DFT results

Task: estimate the RPBE result for the point defect V_Si[0] (site 4 of 5) in CSi5 [#12] (simulation box of 24 atoms).
Answer: electronic DOS in a window of about ±0.4 eV centered on the Fermi energy 0.182 states/eV per atom

Task: estimate the DFT-r2SCAN result for Al substituting for As in ThCr2Si2-type BaRh2As2 [I4/mmm] (1 in 10).
Answer: substitutional energy 0.3 eV